With transition-state theory on rev-vdW-DF2//r²SCAN+rVV10 (no better than guessing on published processes), we obtain for the initial uptake of MoF6 with no inhibitor on bare Ru(0001) versus amorphous Si$_{3}$N$_{4}$ with 4.3 NH$_{2}$ and 4.3 NH per nm² (under 10 Pa of precursor) (remark: this method missed its lab check on sticking probabilities; first steps on ideal surfaces, not a film's selectivity; one patch of a glass that a learned potential made; the slab has a lower form; this approach missed its lab check on selectivity) a log10 of the uptake rate ratio of Ru(0001) to Si$_{3}$N$_{4}$ at 250 °C of 2.2.